Calculated properties

B₆N₅P (R32)
functional: rev-vdW-DF2
conduction-band effective mass: 0.74 m₀

Rb2VNbO6 (Fm-3m)
functional: PET-OMAD-S (machine-learned potential)
isotropic shear modulus μ (Hill approximation): 116.4 GPa
Hill Young's modulus EH: 286.3 GPa
second-order elastic constant C11: 332.8 GPa
second-order elastic constant C12: 98.68 GPa
second-order elastic constant C44: 115.9 GPa
Poisson's ratio (Hill): 0.230

HfNbO₄ (P2₁/m)
functional: GGA-PBE
remark: doubtful: it includes the strain energy of another functional's geometry
formation energy from the elements: -2.9 eV atom⁻¹

shandite-type Ni₃Pb₂Se₂ (R3̄m)
functional: GGA-PBE
calculated bandgap: 0.0 eV

Hf₂S₂SeTe (Cm), +2.25% shear strain between [010] and [100]
functional: LDA
calculated bandgap: 0.0 eV

GeH₂O₄Sr (I4̄2d)
functional: GGA-PBEsol
directionally averaged hole effective mass (harmonic mean): 2.698 m₀

Cl₃K₂Na (I4/mmm)
functional: HSE06@PBE
calculated minimum direct energy gap: 6.147 eV

O₄Se₃ (Pmmm)
functional: PBE+D3(BJ)
atomic volume: 18 Å3/atom

KGaF4 (I-4m2)
functional: GGA-PBE
remark: without LO-TO splitting
highest optical phonon frequency at Γ: 590 1/cm

C15b Cu₅Zr
functional: GGA-PBE
atomic volume: 14 Å3/atom

Fe₂Ni₃Pt₃ (Cmmm), at 20 GPa
functional: MACE-MPA-0 (machine-learned potential)
atomic volume: 12 Å3/atom

MgO₄Sc₂ (R3m), at 5 GPa
functional: GGA-PBEsol
a-axis lattice constant: 3.357 Å
c lattice constant: 25.17 Å
theoretical density: 3.613 g/cm^3
mean nearest-neighbour (NN) spacing: 1.993 Å
d_min(O–first shell): 1.945 Å
largest O–ligand distance in the first coordination shell: 2.192 Å

Sn2Si3C4Ge (P3m1)
functional: SevenNet-l3i5 (machine-learned potential)
remark: doubtful: it includes the strain energy of another functional's geometry
formation energy from the elements: 0.2 eV atom⁻¹

Pt2GeSi (Pmn21), +1% biaxial strain in the (010) plane
functional: SevenNet-l3i5 (machine-learned potential)
atomic volume: 16 Å3/atom

AlCr₄CuS₈ (F4̄3m), -1% uniaxial strain along [111]
functional: GGA-PBE
net magnetic moment μ: 0.9 μB per atom

PbS₂Se₂Sn₃, two-dimensional structure, +3% biaxial strain in its plane
functional: GGA-PBE
strain energy Es: 10.95 meV atom⁻¹
average in-plane stress (tensile positive): 1.153 N/m

HfMoWTiO8 (Pmmm), +2% biaxial strain in the (100) plane, other dimensions held
functional: GGA-PBE
remark: doubtful: the average over energy may be far from the value at the Fermi level itself, and can even change the other way
density of electronic states g(E) within roughly 0.4 eV on either side of the Fermi level: 0.482 states/eV per atom

LaRu₃Si₂ (P6/mmm), at 8 GPa
functional: r²SCAN
remark: doubtful: it relaxed to a cell whose proportions differ from the given one's by over 8%
density of electronic states g(E) within roughly 0.2 eV on either side of the Fermi level: 0.292 states/eV per atom

B₇InN₈ (Cmm2)
functional: rev-vdW-DF2
a-axis lattice constant: 5.327 Å
b-axis length: 12.81 Å
c lattice constant: 4.582 Å
theoretical density: 3.214 g/cm^3
mean nearest-neighbour (NN) spacing: 1.495 Å
d_min(In–first shell): 1.865 Å

Hf3Zr2N5 (R-3m), -2% biaxial strain in the (0001) plane
functional: GGA-PBE
density of electronic states g(E) within roughly 0.2 eV on either side of the Fermi level: 0.327 states/eV per atom
strain energy Es: 13.62 meV atom⁻¹
mean in-plane stress (negative in compression): -9.360 GPa

corundum-type Lu₂S₃, +1% uniaxial strain along [11-20]
functional: optB88-vdW
calculated minimum direct energy gap: 2.579 eV

BrCsF₂Ga (Imm2)
functional: GGA-PBE
remark: doubtful
directionally averaged hole effective mass (harmonic mean): 6.088 m₀

PbGe3Si2N8 (C2)
functional: PET-MAD-S 1.6 (machine-learned potential)
atomic volume: 12 Å3/atom

Ge₂PbSi (Pmm2), +1.5% uniaxial strain along [100]
functional: rev-vdW-DF2
remark: doubtful
density of electronic states g(E) within roughly 0.2 eV on either side of the Fermi level: 0.105 states/eV per atom

MoS₄Ta (P6̄m2), -0.5% biaxial strain in the (0001) plane
functional: PBE+D3(BJ)
a-axis lattice constant: 3.212 Å
c lattice constant: 12.02 Å
theoretical density: 6.263 g/cm^3
mean nearest-neighbour (NN) spacing: 2.430 Å
d_min(Mo–first shell): 2.412 Å
largest Mo–ligand distance in the first coordination shell: 2.412 Å

Hf₂Mo₃N₆W (P3m1), -0.75% biaxial strain in the (0001) plane
functional: SCAN
density of electronic states g(E) within roughly 0.4 eV on either side of the Fermi level: 0.335 states/eV per atom

AlN₃Sc₂ (R3)
functional: LDA
calculated bandgap: 1.3 eV

CN₂Nb₂Ta (C2/m), at 12 GPa
functional: GGA-PBE
density of electronic states g(E) within roughly 0.4 eV on either side of the Fermi level: 0.409 states/eV per atom

In4B2P3Sb3 (P3m1)
functional: LDA
calculated bandgap: 0.0 eV

MoS₈V₂W (Pmm2), -0.75% biaxial strain in the (010) plane
functional: PBE+D3(BJ)
a-axis lattice constant: 3.122 Å
b-axis length: 11.80 Å
c lattice constant: 5.419 Å
theoretical density: 5.306 g/cm^3
mean nearest-neighbour (NN) spacing: 2.351 Å
d_min(Mo–first shell): 2.381 Å

BiK₂NbO₆ (Fm3̄m)
functional: GGA-PBE
compression modulus: 131 GPa

CdI2, sheet
functional: PET-OMAD-S (machine-learned potential)
formation energy from the elements: -0.7 eV atom⁻¹